Task: estimate the mBEEF result for AgBi2F8 [C2/m] (at 10 GPa).
Answer: N(E) within ~0.4 eV of EF 0.385 states/eV per atom